crystal; space group; system; theory; remark; result
hydrogen-covered silicon (001)-2×1 surface containing rebonded SB steps; -; "reaction BH3(g) + H* → BH2* + H2(g) (exchange with a surface group; the two bonds swap partners) at a surface Si atom that is rebonded to a step, 4.73 nm² cell"; rev-vdW-DF2//r²SCAN+rVV10; "not checked against measurements; a higher saddle may lie on the way; the saddle covers only a later part of the step"; "activation barrier (from the adsorbed state) 0.61 eV; transition-state energy (relative to the separated reactants) -0.18 eV"
a free-standing (001) film of 6 cation layers cut from monoclinic (P21/c) ZrO2; -; with 2 × (O added as a peroxide) on each face per 27 Å² cell; r²SCAN+rVV10; not checked against measurements; "mean cation Bader charge in cation layer 1 (counted from the surface, mean of both faces) 2.62 e; mean cation Bader charge in cation layer 2 (counted from the surface, mean of both faces) 2.67 e; mean cation Bader charge in cation layer 3 (counted from the surface, mean of both faces) 2.67 e"
amorphous SiO2 film surface with an areal OH density of 4.1/nm²; -; "reaction O-H* + MoOF4 → O-MoOF3* + HF at a full inhibitor layer of acetic acid (bound by AcOH + OH* → C2H3O2* + H2O; 3.4 per nm²), less one molecule per cell,, 1.45 nm² cell"; rev-vdW-DF2//r²SCAN+rVV10; "not checked against measurements; one patch of a glass that a learned potential made; the slab has a lower form"; "transition-state energy (relative to the separated reactants) 0.19 eV; activation barrier (from the adsorbed state) 1.01 eV; shift of the transition-state energy by the inhibitor (inhibited less uninhibited surface, each at its best site) 0.62 eV; reaction energy (from the separated reactants to the adsorbed products) -0.61 eV; reaction energy (from the separated reactants to the separated products) 0.05 eV"
thermally activated ALD of IrSi using IrCl(CO)3/SiHCl3/H2 cycles on IrSi(011) terminated by silicon (cell edges b < a < c); -; doses: 10 Pa for 2 s then 100 Pa for 10 s then 100 Pa for 10 s, with 5 s purges; a mean-field microkinetic model on rev-vdW-DF2 (worse than guessing on published processes); "this model missed its lab check; growth from the precursor alone may be false; the model has no sink for the precursor's carbon, so any that stays limits growth; some by-products' volatility is assumed; self-limited growth, off the film's composition"; "net Ir growth per cycle (200 °C) 4.2 atoms/nm²; net Si growth per cycle (200 °C) 1.4 atoms/nm²; net Ir growth per cycle (300 °C) 13 atoms/nm²; net Si growth per cycle (300 °C) 1.7 atoms/nm²"
Ge(NMe2)4 adsorbed on hydroxylated α-Al2O3(0001), with 15.3 bridging OH per nm²; -; coverage 0.73 per nm², intact; r²SCAN+rVV10; -; "net Bader charge on the adsorbate 0.03 e; vacuum level shift on adsorption -0.26 eV"
amorphous gallium-zinc oxide (1:2 Ga:Zn); -; "O atom (bonded to 1 Ga and 2 Zn; to 1 Ga and 3 Zn without the defect; 3.48 Å from the defect) at an O vacancy (charge +2; the missing O was bonded to 1 Ga and 2 Zn; nearest metals Zn at 2.5 Å, Zn at 2.5 Å, Ga at 2.9 Å, Ga at 3.1 Å and Ga at 3.4 Å)"; HSE06 on r²SCAN geometries; "such values missed their lab check; a learned potential made the glass; includes a lasting rearrangement of the glass"; quadrupole coupling C_Q of ¹⁷O 3.41 MHz
bare a-InGaZnO4 surface; -; "surface Zn atom (bonded to 3 O, and to N of the adsorbate; 1.6 Å below the adsorbate-free surface's top heavy atom) beside intact adsorbed pyridine, coverage 0.86 per nm²"; HSE06 ΔSCF on r²SCAN+rVV10 geometries; "its lab check passed, but had no case like this; one small patch, and a learned potential made the glass"; core-level Zn 2p3/2 binding-energy shift (relative to the substrate's own line) 0.18 eV
Si2ON2; Cmc21; Li on Si's site; hybrid DFT (HSE06); a further charge may be stable; "highest stable charge 3 e; lowest stable charge -3 e"